{"formula": "RbAg3Te2", "sg": "C2/m", "xc": "DD-r2SCANH with spin-orbit coupling", "calculated E_g [eV]": 1.12}